| Formula | Case | Functional | WBI of the Ti–O bond to the leaving group | IAO charge on the central Ti atom [e] | Intrinsic atomic orbital (IAO) charge of the departing oxygen [e] | Ti-Cl WBO (bond being formed) |
|---|---|---|---|---|---|---|
| the first transition state in the aqueous cleavage of the Ti-O bond of Ti(OSiH3)2(OH)-OSiH3 (a cluster model of a silicate of Ti) by HCl | 3 further explicit waters, etchant at 1 mol/L, its parts already together, a path on which the metal first binds the new group; at this point: Ti-Cl forms | ωB97M-V/SMD//B3LYP-D4 | 0.28 | 1.45 | -0.87 | 0.20 |